Calculations on Co replacing Al at the (211) twin in θ CuAl₂ (one Al atom replaced by solute per 0.74 nm² of GB, 0.8 Å from the boundary plane) with r2SCAN (remark: not checked against measurements; the solute relaxes over 1 Å off that site) yield a segregation energy E_seg (zero: solute substituting in bulk CuAl₂, negative: bound) of -0.68 eV.